formula  space group  system  method  workfunction [eV]
purple plague (AuAl2)  Fm-3m  (100) surface  r²SCAN  4.53